Simulation summary

Calculations on an O atom (bonded to 1 In, 1 Ga and 2 Zn; 3.15 Å from the defect) at interstitial H (charge -1; as H on metal; nearest metals Ga at 1.6 Å, Zn at 1.7 Å, In at 2.9 Å, Zn at 3.0 Å and Zn at 3.5 Å) in InGaZnO4 with an amorphous structure with r2SCAN meta-GGA (remark: not checked against measurements; a learned potential made the glass; usually not the lowest form at this charge; includes a lasting rearrangement of the glass; without the cell's charged background, about 0.2 eV higher per unit of positive charge; with the core hole its sign may differ) yield an initial-state O 1s core-level shift (CLS) from the mean O binding energy in the defect-free film of 0.00 eV and an initial-state O 1s core-level shift (CLS) from the same atom's binding energy in the pristine structure of -0.04 eV.